Simulation summary

When Li2Sn2C3 (R3m) is calculated with SevenNet-l3i5 (machine-learned potential), the bulk modulus B$_{0}$ is 83 GPa.
We ran MACE-MPA-0 (machine-learned potential) on K3 O4 Sb1 (I-43m) (remark: without LO-TO splitting) and found that its highest Γ-point phonon frequency is 690 cm-1.
When Ga2 N1 P1 (P3m1) is calculated with DFT (PBE), the density ρ is 4.742 g/cm³, the average nearest-neighbor distance ⟨d$_{NN}$⟩ is 2.090 Å, the lattice parameter along the a axis is 3.554 Å, the lattice constant c is 5.903 Å and the mean first-shell distance at the Ga site is 2.089 Å.
When CdZnPbO4 (Pmma) is calculated with DFT (PBE), the heat of formation is -1.07 eV atom⁻¹.